{"formula": "rock salt MgS", "sg": "Fm-3m, no. 225", "case": "anion: S", "xc": "r2SCAN", "energy of hydrolysis to H2S [eV per H₂O]": -0.43}